Computed values

Formula & Space group & System & Functional & Remark & Result \\
\hline
C5Ta4(0 0 1) & I4/m, tetragonal & 8.8 Å film & GGA-PBE & - & DOS near EF (about ±0.2 eV) 0.406 states/eV per atom \\
NiAs-type BiNi(10-10) & - & 10.7 Å film & GGA-PBEsol & doubtful: the k-mesh, or the interpolation on it, may be too coarse & DOS near EF (about ±0.2 eV) 0.694 states/eV per atom \\
L12-ordered Fe3Pt(1 1 1) & - & 8.5 Å film & PW91 & - & DOS near EF (about ±0.2 eV) 1.159 states/eV per atom; spin polarization ratio near the Fermi energy -71.24 %; largest atomic spin magnetic moment 2.901 μ_B \\
Ba2TiMnSb4 & I-4m2 & - & GGA-PBE & doubtful & DOS near EF (about ±0.2 eV) 0.523 states/eV per atom; spin polarization ratio near the Fermi energy -79.74 %; largest atomic spin magnetic moment 3.619 μ_B \\
O4TiW(0 1 0) & Cmmm, orthorhombic & 3.4 Å film & optB88-vdW & - & DOS near EF (about ±0.2 eV) 0.716 states/eV per atom \\
FeNiS4(1 1 0) & P2/m, monoclinic & 10.8 Å film & LDA & doubtful & DOS near EF (about ±0.2 eV) 0.522 states/eV per atom \\
CoFeNi(0 1 0) & Imm2, orthorhombic & 3.5 Å film & GGA-PBEsol & - & DOS near EF (about ±0.2 eV) 1.508 states/eV per atom; spin polarization ratio near the Fermi energy -79.59 %; largest atomic spin magnetic moment 2.784 μ_B \\
Ti2InC & P63/mmc & (11-20) surface, 4.7 Å film & GGA-PBE & - & DOS near EF (about ±0.2 eV) 0.852 states/eV per atom \\
CW(10-10) & P6_3mc, hexagonal & 10.8 Å film & GGA-PBE & - & DOS near EF (about ±0.2 eV) 0.358 states/eV per atom \\
ordered NiGe0.5Si0.5 & Pmn2_1, orthorhombic & - & GGA-PBE & - & DOS near EF (about ±0.2 eV) 0.278 states/eV per atom \\
IrO4Ru(0 1 0) & Cmmm, orthorhombic & 12.6 Å film & r²SCAN & - & DOS near EF (about ±0.2 eV) 0.537 states/eV per atom \\
Ge2NiPt & P2_1/m, monoclinic & - & GGA-PBE & - & DOS near EF (about ±0.2 eV) 0.380 states/eV per atom \\
NbS2 & P6_3/mmc, hexagonal & freestanding sheet, 3 layers & LDA & - & DOS near EF (about ±0.2 eV) 0.835 states/eV per atom \\
WC-type NNb & P-6m2, hexagonal & - & AM05 & - & DOS near EF (about ±0.2 eV) 0.120 states/eV per atom \\
CuO2Sn & P4mm, tetragonal & freestanding sheet, 2 layers & PBE+D3 & doubtful & DOS near EF (about ±0.2 eV) 0.260 states/eV per atom \\
Bi2Te3-type In2Te3 & - & freestanding sheet, 1 layer & LDA & - & DOS near EF (about ±0.2 eV) 0.407 states/eV per atom \\